Simulation summary

bare NiSi(010), in the setting Pnma, whose b is the shortest axis, Si atom (bonded to 3 H and N) of intact adsorbed trisilylamine, coverage 0.89 per nm² / r²SCAN ΔSCF on r²SCAN+rVV10 geometries (remark: its lab check passed, but had no case like this; the thin slab distorts; the surface is metastable, as it has a lower form; partly dissociated, with a bond stretched by over 18%; at best metastable, as a reacted form is lower) / binding energy of the Si 2p3/2 photoemission line (zero at the Fermi level, calibrated using one measured line) 101.36 eV / XPS chemical shift of Si 2p3/2 from the substrate component 1.79 eV / initial-state component of the Si 2p3/2 binding energy shift with respect to the substrate line 0.33 eV / final-state component of the Si 2p3/2 CLS (referenced to the substrate line) 1.46 eV